DFT results

compound, symmetry, case, method, volume [Å³ per atom]
CoS₄Sb, C2/m, -, rVV10, 20
Cs₂Pb₂Se₄Sr, C2/m, (001) in-plane biaxial strain of -1%, DFT-LDA, 33
AuGaZr, P6₃/mmc, -, r2SCAN meta-GGA, 18
ordered Ga₀.₇₅Al₀.₂₅P, Amm2, -, DFT (PBEsol), 20
BaO₆Ta₂, P-31m, (11-20) in-plane biaxial strain of +3%, SevenNet-l3i5 (machine-learned potential), 17
As₆Ga₅In₃P₂, R3m, (0001) in-plane biaxial strain of +0.8%, DFT (PBEsol), 24
AgPY, P-6m2, -, HISS, 20
GeSi₄Sn, P3m1, external pressure of 4 GPa, DFT-LDA, 21